{"formula": "CaCu2O4", "sg": "I41/a", "xc": "DFT (PBEsol)", "ΔHf [eV/atom]": -1.37}
{"formula": "CaAl2O3(TeO3)", "sg": "No. 146", "xc": "r2SCAN meta-GGA", "ΔHf [eV/atom]": -2.61}
{"formula": "YCoAl", "sg": "Cmcm", "xc": "r2SCAN meta-GGA", "ΔHf [eV/atom]": -0.34}
{"formula": "Rb2Ti3Ru3Te6", "sg": "No. 174", "xc": "r2SCAN meta-GGA", "ΔHf [eV/atom]": -0.77}
{"formula": "CeNiPd4As3", "sg": "No. 63", "xc": "r2SCAN meta-GGA", "ΔHf [eV/atom]": -0.63}
{"formula": "lithium aluminate", "sg": "No. 59", "xc": "r2SCAN meta-GGA", "ΔHf [eV/atom]": -2.94, "experiment": "LiAlO2 (phase not stated): formation enthalpy = -284.5 kcal/mol"}
{"formula": "LuFeSi", "sg": "No. 62", "xc": "r2SCAN meta-GGA", "ΔHf [eV/atom]": -0.55}
{"formula": "CsAlSiS4", "sg": "I-4", "xc": "r2SCAN+rVV10", "ΔHf [eV/atom]": -1.27}
{"formula": "CeMgNi4", "sg": "F-43m", "xc": "r2SCAN meta-GGA", "ΔHf [eV/atom]": -0.33}
{"formula": "Sm5MgBi3", "sg": "No. 193", "xc": "DFT (PBEsol)", "ΔHf [eV/atom]": -0.69}
{"formula": "BaLaCoPdO6", "sg": "No. 148", "xc": "r2SCAN+U", "ΔHf [eV/atom]": -2.12}
{"formula": "YV2B6", "sg": "No. 71", "xc": "DFT (PBE)", "ΔHf [eV/atom]": -0.69}
{"formula": "Sc3NiSi3", "sg": "No. 12", "xc": "DFT (PBE)", "ΔHf [eV/atom]": -0.87}
{"formula": "BaPdF4", "sg": "No. 140", "xc": "r2SCAN meta-GGA", "ΔHf [eV/atom]": -2.82}
{"formula": "palladium(II) bromide", "sg": "No. 12", "xc": "r2SCAN+rVV10", "ΔHf [eV/atom]": -0.37, "experiment": "PdBr2 (P21/c): formation enthalpy = -104.2 kJ/mol (298 K)"}
{"formula": "PaNiP", "sg": "P63/mmc", "xc": "r2SCAN meta-GGA", "ΔHf [eV/atom]": -1.17}
{"formula": "PbAlF5", "sg": "No. 12", "xc": "r2SCAN+rVV10", "ΔHf [eV/atom]": -3.31}
{"formula": "HfZrI4", "sg": "No. 11", "xc": "HSE06 hybrid DFT", "ΔHf [eV/atom]": -0.95}
{"formula": "Sr2SiS4", "sg": "No. 11", "xc": "r2SCANh", "ΔHf [eV/atom]": -1.85}
{"formula": "V5O6", "sg": "C2/m", "xc": "r2SCAN meta-GGA", "ΔHf [eV/atom]": -2.46}
{"formula": "Rh2CdGe", "sg": "I4/mmm", "xc": "r2SCAN meta-GGA", "ΔHf [eV/atom]": -0.26}
{"formula": "Hg2CdO2(SeO4)", "sg": "P-1", "xc": "r2SCAN meta-GGA", "ΔHf [eV/atom]": -0.78}
{"formula": "(SBrF2)(BF4)", "sg": "No. 11", "xc": "r2SCAN+D4", "ΔHf [eV/atom]": -2.08}
{"formula": "LiPbF3", "sg": "P63", "xc": "r2SCAN+rVV10", "ΔHf [eV/atom]": -2.80}